Within DD-PBE0 on r²SCAN geometries, an extra Mg atom in amorphous Zr2Al2O7 (charge +2, mean over cells) (remark: not checked against measurements; a learned potential made the glass) is found to have an activation barrier for moving 10 Å from the ground-state site of 2.63 eV.
Within r²SCAN+rVV10 on r²SCAN geometries, an extra Y atom in amorphous Al2O3 (charge +3, mean over cells) (remark: not checked against measurements; a learned potential made the glass; a lower path may be missing) is found to have an activation barrier for moving 10 Å from the ground-state site of 4.98 eV.
an excess Ru atom in non-crystalline Y2Si2O7 (charge: +2, configurational average over supercells) was studied in r²SCAN (remark: not checked against measurements; a learned potential made the glass), where its activation barrier for moving 10 Å from the ground-state site equals 3.38 eV.
Within r²SCAN, an extra In atom in amorphous SiOₓ with x = 1.5 (charge: +1, configurational average over supercells) (remark: not checked against measurements; the glass is a bond-switching model) is found to have an activation barrier for moving 10 Å from the ground-state site of 1.42 eV.
an extra magnesium atom in CH2-bridged organosilicate glass (SiCOH) with a CH2 bridge fraction of 0.25 (charge: 0, configurational average over supercells) was studied in r²SCAN (remark: not checked against measurements; the glass is a bond-switching model; charge or spin leaves the guest in some cells; a lower path may be missing), where its activation barrier for moving 10 Å from the ground-state site equals 2.35 eV.
an excess Ru atom in non-crystalline Al3O3N (charge: +1, configurational average over supercells) was studied in r²SCAN+rVV10 on r²SCAN geometries (remark: not checked against measurements; a learned potential made the glass; an electronic state is unsure), where its activation barrier for moving 10 Å from the ground-state site equals 2.74 eV.
an excess Na atom in non-crystalline ZnSnO3 (charge: +1, configurational average over supercells) was studied in r²SCAN+rVV10 on r²SCAN geometries (remark: not checked against measurements; a learned potential made the glass), where its activation barrier for moving 10 Å from the ground-state site equals 1.95 eV.
Within PBEsol on r²SCAN geometries, an isolated Al atom dissolved in borosilicate glass (B/Si = 4/15) (charge: +1, configurational average over supercells) (remark: not checked against measurements; the glass is a bond-switching model) is found to have an activation barrier for moving 10 Å from the ground-state site of 2.46 eV.
Within PBEsol on r²SCAN geometries, an excess Al atom in non-crystalline La2O3 (charge: +3, configurational average over supercells) (remark: not checked against measurements; a learned potential made the glass; may be too low, as a lower state was found; a lower path may be missing) is found to have an activation barrier for moving 10 Å from the ground-state site of 5.17 eV.
one Cu atom inserted into a silicon-rich a-SiN:H network containing 13% hydrogen (charge: 0, configurational average over supercells) was studied in PBEsol on r²SCAN geometries (remark: not checked against measurements; the glass is a bond-switching model; the guest binds to a flaw of the glass in some cells), where its activation barrier for moving 10 Å from the ground-state site equals 1.32 eV.
Within r²SCAN+rVV10 on r²SCAN geometries, an extra Pb atom in amorphous InGaZnO4 (charge +2, mean over cells) (remark: not checked against measurements; a learned potential made the glass; a lower path may be missing) is found to have an activation barrier for moving 10 Å from the ground-state site of 2.90 eV.
Within DD-PBE0 on r²SCAN geometries, molybdenum interstitial in amorphous SiBCN with 8% hydrogen (charge: +1, configurational average over supercells) (remark: not checked against measurements; the glass is a bond-switching model; an electronic state is unsure; the guest binds to a flaw of the glass in some cells; may be too low, as a lower state was found; a lower path may be missing) is found to have an activation barrier for moving 10 Å from the ground-state site of 3.89 eV.